Calculated properties

PBEsol on r2SCAN+rVV10 geometries gives a free-standing (-111) film of 6 cation layers cut from monoclinic (P21/c) Hf0.5Zr0.5O2 (Hf and Zr in alternate planes, bare, doped with 1 Y for Hf and 1 interstitial H per 44 Å² cell, dopants in the second cation layer) (remark: the same calculation in r2SCAN+rVV10 missed its lab check) a segregation energy relative to the middle of the film (negative = favorable) of 0.012 eV per Y.